Calculated properties

One H atom captured by the Ta monovacancy in Ta5N6 (P63/mcm) (lowest in energy of the symmetry-distinct Ta sites, H–N coordination number 1) was studied in r²SCAN (remark: the real crystal is probably full of vacancies, unlike this ideal one), where its d_min(H-N) equals 1.04 Å, its shortest distance from H to the ideal lattice position of a remaining N atom equals 1.04 Å and its separation between the hydrogen atom and the closest vacant tantalum lattice site equals 1.5 Å.